Computed values

At the r2SCAN molecular dynamics level, the recoil ejection of WH from the surface of clean W(110) + 4.7 H/nm² (single trajectory, E_recoil = 11.4 eV, whole-group kick of WH (shared ligands counted) outward along the normal, 10 W-W + 1 W-H + 2 H-W anchoring bonds, W depth 1.11 Å below the highest atom, 0.85 nm² cell at 0 K, departing fragment = kicked atoms + attached ligands − anything broken off) shows a magnetization inside the outgoing fragment's atomic spheres at 164.76 fs of 4.36 μ_B, a magnetization inside the outgoing fragment's atomic spheres at 217.18 fs of 4.49 μ_B and a magnetization inside the outgoing fragment's atomic spheres at 277.25 fs of 4.53 μ_B.
According to r2SCAN molecular dynamics, the recoil ejection of HfF from the surface of fluorinated monoclinic HfO2(-111), with 18.3 F per nm², then modified (O replaced by 2 F: 2.3 per nm²) (11.92 eV kick of the HfF group as a whole away from the surface along its normal, attached through 4 Hf-F and 1 Hf-O bonds, Hf 2.01 Å below the topmost atom, 1.31 nm² cell at 0 K, one trajectory, fragment = kicked atoms with any co-departing ligands, minus dropped ones) has a magnetization inside the outgoing fragment's atomic spheres at 215.53 fs of 0.20 μ_B.
According to r2SCAN molecular dynamics, the recoil ejection of MgF from the surface of MgO(100) with 2 F substituted for each O at 8.5 per nm², from the bare surface (kick along the outward normal to the group MgF as a whole with ligands that it shared with its neighbours, which has 3 Mg-F, 1 Mg-O and 1 F-Mg bonds to the surface and whose Mg is outermost, 1.41 nm² cell at 0 K, one trajectory after a recoil of 9.7 eV, the departing fragment being the kicked atoms with any ligands that hung on them, less any that have broken away) has a magnetization inside the outgoing fragment's atomic spheres at 8.3 fs of 0.00 μ_B, a magnetization inside the outgoing fragment's atomic spheres at 17.18 fs of 0.00 μ_B, a magnetization inside the outgoing fragment's atomic spheres at 26.19 fs of 0.00 μ_B, a magnetization inside the outgoing fragment's atomic spheres at 37.92 fs of 0.00 μ_B, a magnetization inside the outgoing fragment's atomic spheres at 53.57 fs of 0.00 μ_B and a magnetization inside the outgoing fragment's atomic spheres at 74.62 fs of 0.00 μ_B.